Computed values

crystal & symmetry & system & theory & remark & result & expt. \\
\hline
Ge$_{2}$Sn$_{3}$ & R3m & (0001) biaxial strain, ε = +4.5% & HSE06 hybrid DFT & - & calculated bandgap 0.00 eV & - \\
SnPt$_{2}$Rh & P4/mmm & uniaxial [110] strain of +2.4% & r2SCAN meta-GGA & - & V/N 16.0 A^3/atom & - \\
W$_{3}$SiGe$_{5}$ & C2 & - & HISS+SOC & - & V/N 14.4 A^3/atom & - \\
NiGe (nickel germanide) & Pmmn & keeping the NiSi lattice & SCAN+rVV10 & - & density of states within about 0.2 eV of the Fermi energy 0.251 states/eV per atom; Fermi velocity averaged over the Fermi surface 6.836 10⁵ m/s & - \\
B$_{2}$NP & R3m & (0001) biaxial strain, ε = +1.5% & SevenNet-l3i5 (machine-learned potential) & - & lowest zone-centre optic mode frequency (negative when imaginary) 177.7 cm-1 & - \\
Ti4S5O & C2 & - & r2SCAN meta-GGA & - & V/N 16.5 A^3/atom & - \\
CuCa & Cmcm & keeping the CaAu lattice & DFT (PBEsol) & - & density of states within about 0.2 eV of the Fermi energy 0.541 states/eV per atom; Fermi velocity averaged over the Fermi surface 5.574 10⁵ m/s & - \\
Ta$_{2}$P$_{2}$TeSe & C2 & - & DFT-LDA & doubtful: it includes the strain energy of another functional's geometry & energy relative to the composition-weighted average of TaPSe and TaPTe in their Immm forms 29.92 meV atom⁻¹ & - \\
BP (boron phosphide) & P-6m2 & - & RPA@r²SCAN & - & total energy per atom referenced to the zinc-blende (B3) structure 1472 meV atom⁻¹ & - \\
SiC (silicon carbide) & Pmm2 & - & HSE06 hybrid DFT & - & calculated minimum vertical band gap 1.343 eV & SiC (cubic, F-43m): smallest direct gap = 6.0 eV (300 K) \\
chalcopyrite LiInTe2 & I-42d & - & PET-OMAD-S (machine-learned potential) & - & average κ$_{L}$ at 300 K 3.290 W/(m·K); basal-plane (⊥ c) lattice thermal conductivity at T = 300 K 3.042 W/(m·K); lattice thermal conductivity parallel to c (300 K) 3.786 W/(m·K); Tr(κ$_{L}$)/3 at 300 K with zero isotopic mass variance 3.328 W/(m·K) & - \\
AlGa$_{2}$P$_{2}$As & Cm & uniaxial [100] strain of +0.8% & DFT (PBEsol) & - & V/N 21.1 A^3/atom & - \\